Calculated properties

[transition-state theory on ωB97M-V//r²SCAN+rVV10] a-SiO2 with a surface OH coverage of 4.1 per nm², reaction O-H* + MoO2Cl2 → O-MoO2Cl* + HCl at a full inhibitor layer of (dimethylamino)dimethyl(3,3,3-trifluoropropyl)silane (bound by SiMe2(C2H4CF3)(NMe2) + H* → SiC5H10F3* + C2H7N; 2.1 per nm²), less one molecule per cell,, A = 1.45 nm², P = 10 Pa (remark: not checked against measurements; one patch of a glass that a learned potential made; the slab has a lower form; with estimated vibrations): log10(r_net / s⁻¹) per site at 250 °C, competing reactions neglected = -3.0, log10(r_net / s⁻¹) per site at 400 °C, competing reactions neglected = -2.7, log10(r_net / s⁻¹) per site at 550 °C, competing reactions neglected = -2.5
[transition-state theory on optB88-vdW//r²SCAN+rVV10] bare ruthenium(0001), reaction HfCl4 → HfCl3* + Cl* at a full inhibitor layer of butylsilane (bound by SiH3(nBu) → SiC4H10* + H2; 6.3 per nm²), less one molecule per cell,, A = 1.57 nm², P = 10 Pa (remark: not checked against measurements; from a constrained structure, not a true saddle; the inhibitors move aside, over an unknown barrier; the product can fall back, so it assumes a further step that takes 1 s; the reference layer relaxed to a lower form; the top may be a constrained point on the way into the layer; with estimated vibrations): log10(r_net / s⁻¹) per site at 150 °C, competing reactions neglected = -27.6, log10(r_net / s⁻¹) per site at 250 °C, competing reactions neglected = -24.8, log10(r_net / s⁻¹) per site at 350 °C, competing reactions neglected = -22.9
[transition-state theory on rev-vdW-DF2//r²SCAN+rVV10] bare tungsten(110), reaction MoO2(acac)2 → C10H13MoO6* + H* (by C-H scission; MoO2(acac)2 = bis(acetylacetonato)dioxomolybdenum) at a full inhibitor layer of butanethiol (bound by BuSH → C4H9S* + ½ H2; 6.1 per nm²), A = 1.48 nm², P = 10 Pa (remark: not checked against measurements; from a constrained structure, not a true saddle; the final products' energy is unknown; with estimated vibrations): log10(r_net / s⁻¹) per site at 150 °C, competing reactions neglected = -75.1, log10(r_net / s⁻¹) per site at 250 °C, competing reactions neglected = -61.9, log10(r_net / s⁻¹) per site at 350 °C, competing reactions neglected = -52.9
[transition-state theory on optB88-vdW//r²SCAN+rVV10] bare copper(111), reaction HfCl4 → HfCl3* + Cl* at a full inhibitor layer of butanoic acid (bound by nPrCOOH → C4H7O2* + ½ H2; 6.1 per nm²), less one molecule per cell,, A = 1.48 nm², P = 10 Pa (remark: not checked against measurements; from a constrained structure, not a true saddle; the inhibitors move aside, over an unknown barrier; the top may be a constrained point on the way into the layer; with estimated vibrations): log10(r_net / s⁻¹) per site at 150 °C, competing reactions neglected = -6.4, log10(r_net / s⁻¹) per site at 250 °C, competing reactions neglected = -5.3, log10(r_net / s⁻¹) per site at 350 °C, competing reactions neglected = -4.5
[transition-state theory on ωB97M-V//r²SCAN+rVV10] amorphous Al2O3 with 7.2 OH per nm², reaction O-[C3H9Si]* + ZnEt2 → O-ZnEt* + [C3H9Si]Et (ZnEt2 = diethylzinc) at a full inhibitor layer of (dimethylamino)trimethylsilane (bound by SiMe3(NMe2) + H* → SiC3H9* + C2H7N; 2.7 per nm²), less one molecule per cell,, 1.11 nm² cell, gas at 10 Pa (remark: not checked against measurements; one patch of a glass that a learned potential made; the slab has a lower form; with estimated vibrations): log10(r_net / s⁻¹) per site at 150 °C, competing reactions neglected = -16.8, log10(r_net / s⁻¹) per site at 250 °C, competing reactions neglected = -13.1, log10(r_net / s⁻¹) per site at 350 °C, competing reactions neglected = -11.2
[transition-state theory on optB88-vdW//r²SCAN+rVV10] bare C54 TiSi2(001) surface, reaction C5H7O2* + H2O → Hacac + OH* at a full inhibitor layer of acetylacetone (enol) (bound by Hacac → C5H7O2* + H*; 2.6 per nm²), A = 1.57 nm², P = 10 Pa (remark: r2SCAN+rVV10 missed its lab check on layers' densities and losses; a structure isn't fully relaxed; includes a rearrangement of the surface; the slab has a lower form): log10(r_net / s⁻¹) per site at 150 °C, competing reactions neglected = -11.3, log10(r_net / s⁻¹) per site at 250 °C, competing reactions neglected = -7.9, log10(r_net / s⁻¹) per site at 350 °C, competing reactions neglected = -5.6, log10(r_net / s⁻¹) per site at 450 °C, competing reactions neglected = -3.9
[transition-state theory on optB88-vdW//r²SCAN+rVV10] rutile SnO2(110) with 4.7 nm⁻² terminal OH and 4.7 nm⁻² bridging OH, reaction O-[C3H9Si]* + HfCl4 → O-HfCl3* + [C3H9Si]Cl at a full inhibitor layer of (dimethylamino)trimethylsilane (bound by SiMe3(NMe2) + H* → SiC3H9* + C2H7N; 2.3 per nm²), A = 1.29 nm², P = 10 Pa (remark: not checked against measurements; from a constrained structure, not a true saddle; sensitive to the slab's thickness; the top may be a constrained point on the way into the layer; with estimated vibrations): log10(r_net / s⁻¹) per site at 150 °C, competing reactions neglected = -12.8, log10(r_net / s⁻¹) per site at 250 °C, competing reactions neglected = -10.6, log10(r_net / s⁻¹) per site at 350 °C, competing reactions neglected = -9.0
[transition-state theory on rev-vdW-DF2//r²SCAN+rVV10] a-Si3N4 surface bearing 4.3 NH2 groups and 4.3 NH groups per nm², reaction Ru(cymene)(chd) → Ru(cymene)* + chd (Ru(cymene)(chd) = (1,3-cyclohexadiene)(p-cymene)ruthenium), A = 1.16 nm², P = 10 Pa (remark: this method missed its lab check on sticking probabilities; a lower path may exist; its edge-sharing tetrahedra may be unusually reactive; one patch of a glass that a learned potential made; the slab has a lower form): log10(r_net / s⁻¹) per site at 150 °C, competing reactions neglected = -26.7, log10(r_net / s⁻¹) per site at 250 °C, competing reactions neglected = -22.0
[transition-state theory on optB88-vdW//r²SCAN+rVV10] Si0.5Ge0.5(100)-(2×1), with one H on each dimer atom, reaction Ge-H* + GeCl4 → Ge-Cl* + GeHCl3, 1.22 nm² cell, gas at 10 Pa (remark: r2SCAN+rVV10 missed its lab check on sticking probabilities; a lower path may exist; one random arrangement of the alloy): log10(r_net / s⁻¹) per site at 150 °C, competing reactions neglected = -6.1, log10(r_net / s⁻¹) per site at 250 °C, competing reactions neglected = -4.8, log10(r_net / s⁻¹) per site at 350 °C, competing reactions neglected = -3.9, log10(r_net / s⁻¹) per site at 450 °C, competing reactions neglected = -3.3
[transition-state theory on r²SCAN+rVV10] NH2/OH/NH-terminated amorphous Si2N2O (1.7, 3.4 and 3.4 groups/nm², respectively), reaction N-H* + RuCp2 → N-Ru(C5H5)* + CpH (RuCp2 = bis(cyclopentadienyl)ruthenium), A = 1.18 nm², P = 10 Pa (remark: this method missed its lab check on sticking probabilities; its edge-sharing tetrahedra may be unusually reactive; one patch of a glass that a learned potential made; the product can fall back, so it assumes a further step that takes 1 s; the slab has a lower form; with estimated vibrations): log10(r_net / s⁻¹) per site at 150 °C, competing reactions neglected = -25.4, log10(r_net / s⁻¹) per site at 250 °C, competing reactions neglected = -20.3, log10(r_net / s⁻¹) per site at 350 °C, competing reactions neglected = -16.2, log10(r_net / s⁻¹) per site at 450 °C, competing reactions neglected = -13.3
[transition-state theory on rev-vdW-DF2//r²SCAN+rVV10] bare rhodium(111), reaction Ru(EtCp)2 → Ru(EtCp)* + EtCp* (Ru(EtCp)2 = bis(ethylcyclopentadienyl)ruthenium) at a full inhibitor layer of (dimethylamino)trimethylsilane (bound by SiMe3(NMe2) → SiC5H14N* + ½ H2; 2.0 per nm²), less one molecule per cell,, A = 0.99 nm², P = 10 Pa (remark: not checked against measurements; crowded by its periodic images; from a constrained structure, not a true saddle; its electronic state is in doubt; r2SCAN+rVV10's magnetism here may be an artefact; with estimated vibrations): log10(r_net / s⁻¹) per site at 150 °C, competing reactions neglected = -3.4, log10(r_net / s⁻¹) per site at 250 °C, competing reactions neglected = -3.0, log10(r_net / s⁻¹) per site at 350 °C, competing reactions neglected = -2.8
[transition-state theory on r²SCAN+rVV10] hydroxylated monoclinic ZrO2(-111), with 4.5 bridging OH per nm², carrying the product of Ru(dmbd)(CO)3 → Ru(dmbd)(CO)2* + CO, reaction Ru(dmbd)(CO)2* + H2 → Ru(dmbd)(CO)(H2)* + CO, A = 1.33 nm², P = 10 Pa (remark: not checked against measurements): log10(r_net / s⁻¹) per site at 150 °C, competing reactions neglected = -16.0, log10(r_net / s⁻¹) per site at 250 °C, competing reactions neglected = -12.2, log10(r_net / s⁻¹) per site at 350 °C, competing reactions neglected = -9.6, log10(r_net / s⁻¹) per site at 450 °C, competing reactions neglected = -7.7
[transition-state theory on optB88-vdW//r²SCAN+rVV10] wurtzite-type CoO(0001) surface with a bridging OH coverage of 5.7 nm⁻² (model of the native oxide of Co), reaction O-H* + Ru(cymene)(chd) → O-Ru(cymene)(chd·H)* (Ru(cymene)(chd) = (1,3-cyclohexadiene)(p-cymene)ruthenium), A = 1.40 nm², P = 10 Pa (remark: r2SCAN+rVV10 missed its lab check on sticking probabilities; a lower path may exist; the product can fall back, so it assumes a further step that takes 1 s; this method nearly closes the oxide's gap): log10(r_net / s⁻¹) per site at 150 °C, competing reactions neglected = -4.6, log10(r_net / s⁻¹) per site at 250 °C, competing reactions neglected = -6.6, log10(r_net / s⁻¹) per site at 350 °C, competing reactions neglected = -8.1, log10(r_net / s⁻¹) per site at 450 °C, competing reactions neglected = -9.2
[transition-state theory on optB88-vdW//r²SCAN+rVV10] OH-covered Cu2O(100) (5.6 bridging OH per nm²), a model for native Cu oxide, reaction [C5H7O2]* + HfCl4 → Cl* + [C5H7O2]HfCl3* at a full inhibitor layer of acetylacetone (enol) (bound by Hacac + OH* → C5H7O2* + H2O; 2.8 per nm²), less one molecule per cell,, A = 1.43 nm², P = 10 Pa (remark: not checked against measurements; from a constrained structure, not a true saddle; in the adsorbed product the ligand only bridges to the surface; no saddle was found; the product can fall back, so it assumes a further step that takes 1 s; with estimated vibrations): log10(r_net / s⁻¹) per site at 150 °C, competing reactions neglected = -6.1, log10(r_net / s⁻¹) per site at 250 °C, competing reactions neglected = -4.9, log10(r_net / s⁻¹) per site at 350 °C, competing reactions neglected = -4.2
[transition-state theory on rev-vdW-DF2//r²SCAN+rVV10] pristine (100) surface of TiN, reaction C2H3O2* + H2 → AcOH + H* at a full inhibitor layer of acetic acid (bound by AcOH → C2H3O2* + ½ H2; 5.6 per nm²), A = 1.78 nm², P = 10 Pa (remark: r2SCAN+rVV10 missed its lab check on layers' densities and losses; a lower path may exist; the saddle may be that of another motion; the top comes before the co-reactant splits): log10(r_net / s⁻¹) per site at 150 °C, competing reactions neglected = -25.4, log10(r_net / s⁻¹) per site at 250 °C, competing reactions neglected = -19.1, log10(r_net / s⁻¹) per site at 350 °C, competing reactions neglected = -14.8, log10(r_net / s⁻¹) per site at 450 °C, competing reactions neglected = -11.8
[transition-state theory on rev-vdW-DF2//r²SCAN+rVV10] disordered RuO2 layer on Ru(0001), with 3.8 OH per nm² (a model of ruthenium's native oxide), reaction C5H7O2* + H2 → Hacac + H* at a full inhibitor layer of acetylacetone (enol) (bound by Hacac + OH* → C5H7O2* + H2O; 2.5 per nm²), 1.57 nm² cell, gas at 10 Pa (remark: r2SCAN+rVV10 missed its lab check on layers' densities and losses; its electronic state is in doubt; may be too slow, as its settled product isn't used; one patch of a glass that a learned potential made; the loss may only thin the layer): log10(r_net / s⁻¹) per site at 150 °C, competing reactions neglected = -11.1, log10(r_net / s⁻¹) per site at 250 °C, competing reactions neglected = -7.8, log10(r_net / s⁻¹) per site at 350 °C, competing reactions neglected = -5.7, log10(r_net / s⁻¹) per site at 450 °C, competing reactions neglected = -4.3
[transition-state theory on r²SCAN+rVV10] amorphous HfO2 with 6.7 OH per nm², reaction O-H* + ZrCl4 → O-ZrCl3* + HCl at a full inhibitor layer of aniline (bound by aniline + OH* → C6H6N* + H2O; 4.2 per nm²), 1.19 nm² cell, gas at 10 Pa (remark: not checked against measurements; one patch of a glass that a learned potential made; with estimated vibrations): log10(r_net / s⁻¹) per site at 150 °C, competing reactions neglected = -7.9, log10(r_net / s⁻¹) per site at 250 °C, competing reactions neglected = -6.8, log10(r_net / s⁻¹) per site at 350 °C, competing reactions neglected = -6.0
[transition-state theory on r²SCAN+rVV10] model native oxide of Mo: a-MoO3, 4.1 OH nm⁻², reaction Ru(tmm)(CO)3 → Ru(tmm)(CO)2* + CO (Ru(tmm)(CO)3 = tricarbonyl(trimethylenemethane)ruthenium) at a full inhibitor layer of acetic acid (bound by AcOH + OH* → C2H3O2* + H2O; 4.1 per nm²), less one molecule per cell,, A = 1.46 nm², P = 10 Pa (remark: not checked against measurements; a structure isn't fully relaxed; from a constrained structure, not a true saddle; one patch of a glass that a learned potential made; the reference layer relaxed to a lower form; the separated products may be too high; with estimated vibrations): log10(r_net / s⁻¹) per site at 150 °C, competing reactions neglected = -14.7, log10(r_net / s⁻¹) per site at 350 °C, competing reactions neglected = -9.9
[transition-state theory on optB88-vdW//r²SCAN+rVV10] pristine (110) surface of NiAl, reaction Hf(MeCp)2Me(OMe) → Hf(MeCp)2Me* + OMe* (Hf(MeCp)2Me(OMe) = methoxo(methyl)bis(methylcyclopentadienyl)hafnium), A = 0.92 nm², P = 10 Pa (remark: r2SCAN+rVV10 missed its lab check on sticking probabilities; a lower path may exist; crowded by its periodic images; the product can fall back, so it assumes a further step that takes 1 s; with estimated vibrations): log10(r_net / s⁻¹) per site at 150 °C, competing reactions neglected = -10.6, log10(r_net / s⁻¹) per site at 250 °C, competing reactions neglected = -11.8, log10(r_net / s⁻¹) per site at 350 °C, competing reactions neglected = -12.7, log10(r_net / s⁻¹) per site at 450 °C, competing reactions neglected = -13.2
[transition-state theory on optB88-vdW//r²SCAN+rVV10] bare molybdenum(110), reaction C12H28NSi* → CH2* + C11H26NSi* at a full inhibitor layer of (dimethylamino)dimethyl(octyl)silane (bound by SiMe2(nOct)(NMe2) → SiC12H28N* + ½ H2; 2.6 per nm²), slab cell with a surface area of 1.54 nm² (remark: r2SCAN+rVV10 missed its lab check on layers' densities and losses; an unconfirmed saddle; faster ways of decomposing weren't searched; the product can fall back, so it assumes a further step that takes 1 s; the products may lie far above their lowest places; with estimated vibrations): log10(r_net / s⁻¹) per site at 150 °C, competing reactions neglected = -4.6, log10(r_net / s⁻¹) per site at 250 °C, competing reactions neglected = -3.7, log10(r_net / s⁻¹) per site at 350 °C, competing reactions neglected = -3.1, log10(r_net / s⁻¹) per site at 450 °C, competing reactions neglected = -2.7
[transition-state theory on ωB97M-V//r²SCAN+rVV10] a-WO3 with 4.1 OH/nm² (W native oxide model), reaction C2H5O* + H2 → EtOH + H* at a full inhibitor layer of ethanol (bound by EtOH + OH* → C2H5O* + H2O; 3.4 per nm²), A = 1.46 nm², P = 10 Pa (remark: r2SCAN+rVV10 missed its lab check on layers' densities and losses; one patch of a glass that a learned potential made; the loss may only thin the layer): log10(r_net / s⁻¹) per site at 150 °C, competing reactions neglected = -22.4, log10(r_net / s⁻¹) per site at 250 °C, competing reactions neglected = -17.6, log10(r_net / s⁻¹) per site at 350 °C, competing reactions neglected = -14.4, log10(r_net / s⁻¹) per site at 450 °C, competing reactions neglected = -12.1
[transition-state theory on optB88-vdW//r²SCAN+rVV10] bare Pt(111), reaction [C2H3O2]* + Hf(NMe2)4 → NMe2* + [C2H3O2]Hf(NMe2)3* (Hf(NMe2)4 = tetrakis(dimethylamido)hafnium) at a full inhibitor layer of acetic acid (bound by AcOH → C2H3O2* + ½ H2; 7.2 per nm²), 1.67 nm² cell, gas at 10 Pa (remark: not checked against measurements; a structure isn't fully relaxed; from a constrained structure, not a true saddle; the final products' energy is unknown; with estimated vibrations): log10(r_net / s⁻¹) per site at 150 °C, competing reactions neglected = -36.0, log10(r_net / s⁻¹) per site at 250 °C, competing reactions neglected = -30.3, log10(r_net / s⁻¹) per site at 350 °C, competing reactions neglected = -26.4